formula  functional  result
Si(O)(O)–S–Si dimer capped with Cl (left) and OH (right) at a strain of −2%  VASP (PBE, half hole)  O 1s XPS peak shift -0.03 eV; ΔBE(Si 2p, right atom) 1.44 eV
HO-Si-NH-Si(O)(O)-OH dimer structure at ε = +2%  VASP (PBE, initial state)  O 1s XPS peak shift -0.58 eV; ΔBE(Si 2p, right atom) 1.49 eV
surface with HO–Si(NH)–O–Si–H dimers at a strain of +0.5%  Quantum ESPRESSO (PBE, equivalent core)  O 1s XPS peak shift 0.46 eV; ΔBE(Si 2p, right atom) 1.24 eV
F–Si–O–Si(O)–OH dimers  Quantum ESPRESSO (PBE, equivalent core)  O 1s XPS peak shift 0.44 eV; Si 2p binding energy shift of the left atom 2.13 eV; ΔBE(Si 2p, right atom) 2.27 eV
H3CO–Si(O)–O–Si–SH dimers at +1% strain  VASP (PBE, initial state)  O 1s XPS peak shift -0.33 eV; Si 2p binding energy shift of the left atom 0.76 eV; ΔBE(Si 2p, right atom) 0.81 eV
HO-Si-CH₂-Si(NH)-NH₂ dimer structure at ε = −1%  VASP (PBE, initial state)  O 1s XPS peak shift -0.59 eV; ΔBE(Si 2p, right atom) 0.33 eV
H–Si(NH)–CH₂–Si–OCH₃ dimer structure at a strain of +1.5%  Quantum ESPRESSO (PBE, equivalent core)  O 1s XPS peak shift 0.08 eV; Si 2p binding energy shift of the left atom 0.83 eV
H3C–Si–CH2–Si(O)(O)–F dimers at +1.5% strain  Quantum ESPRESSO (PBE, equivalent core)  O 1s XPS peak shift -0.04 eV; ΔBE(Si 2p, right atom) 3.64 eV